Calculated properties

r2SCAN run on RbZn4As2P [P4/mmm] finished: mean Bader effective charge QB of Rb = 0.80 e, mean Bader effective charge QB of Zn = 0.59 e, mean Bader effective charge QB of As = -0.99 e, mean Bader effective charge QB of P = -1.18 e